According to DFT (r2SCAN), one Cl atom captured by the W monovacancy in WC (tungsten carbide) (P-6m2) (Cl coordinated by 5 W and 5 C, host C displaced from the lattice sites) has a shortest Cl-W distance of 2.27 Å, a shortest Cl-C distance of 2.79 Å, a distance of Cl from the nearest ideal C site (a vacated one) of 0.30 Å and a distance of Cl from the nearest vacated W site of 1.9 Å.